O vacancy near the interface of HfO2/SiO2 on Si(001) (model 2), 0.1 Å into amorphous SiO2 from interface 3 (second SiO2/HfO2 interface), site bonded to 1 Hf and 1 Si
functional: r2SCAN
remark: one site in one model; shallow levels aren't counted; a nearby site is lower; a lower state of another sort isn't counted; includes a wider rearrangement of the stack
preferred charge state for a Fermi level at the Si valence-band edge: 2 e
q at EF = E_CBM of Si: 0.00 e

single Si vacancy in the near-interface region of Si4O5N2 on (001)-oriented Si, site with 4 bonded Si neighbours, 3.4 Å into Si from interface 1
functional: r2SCAN
remark: one site in one model; shallow levels aren't counted; a nearby site is lower; a lower state of another sort isn't counted; a broken-symmetry spin state
preferred charge state for a Fermi level at the Si valence-band edge: 0.00 e
q at EF = E_CBM of Si: -1 e

an N vacancy near the interface of Si3N4 on Si(001), 3.7 Å into the amorphous Si3N4 from interface 1
functional: HSE06
remark: one site in one model; shallow levels aren't counted
preferred charge state for a Fermi level at the Si valence-band edge: 1 e
q at EF = E_CBM of Si: -1 e

N on Si's site with added H near the interface of nitrided SiO2 on Si(001), in the silicon, 2.6 Å away from interface 1
functional: TASK
remark: one site in one model; shallow levels aren't counted; the passivant doesn't stay bonded at the defect; includes a wider rearrangement of the stack
preferred charge state for a Fermi level at the Si valence-band edge: 1 e
q at EF = E_CBM of Si: -1 e

an O vacancy near the interface of ZrO2/SiO2 on Si(001), 0.1 Å into the amorphous ZrO2 from interface 3, the second interface of SiO2 with ZrO2, at a site bonded to 1 Si + 2 Zr
functional: HISS
remark: one site in one model; shallow levels aren't counted; a lower structure may be missing
preferred charge state for a Fermi level at the Si valence-band edge: 2 e
q at EF = E_CBM of Si: 0.00 e

near-interface V_O in an Al2O3/SiO2/Si(001) heterostructure, 2.6 Å deep in a-SiO2 on the lower Si(001) face, interface 4, 2 Si neighbours
functional: HISS
remark: one site in one model; shallow levels aren't counted; the defect moves or rebonds away from this site
preferred charge state for a Fermi level at the Si valence-band edge: 2 e
q at EF = E_CBM of Si: 0.00 e